First-principles data

- C5Si (P-3m1): PET-MAD-S 1.6 (machine-learned potential) V/N 7.2 Å3/atom
- Ca2ScTaO6 (Amm2): PBE E_form -3.08 eV atom⁻¹
- Mg3Hg3Se5S (Cm), +1.5% biaxial strain in the (001) plane: PET-OMat-S (machine-learned potential) V/N 28.6 Å3/atom
- CoAl2 (I4/mmm): PET-OMat-S (machine-learned potential) E_form -0.41 eV atom⁻¹
- InNbC2 (indium niobium carbide) (P63mc), -1.2% biaxial strain in the (11-20) plane: vdW-DF-C09 calculated Eg (direct) 0.899 eV
- CdZnIn4O8 (cadmium zinc indium oxide) (F-43m): vdW-DF-cx calculated band-gap energy 0.94 eV
- SrPbTi2O6 (P4/mmm), +1% biaxial strain in the (001) plane: r2SCAN V/N 12.3 Å3/atom
- Mn-Cu-Zn compound Mn3CuZn4 (Cmmm): PBEsol V/N 12.7 Å3/atom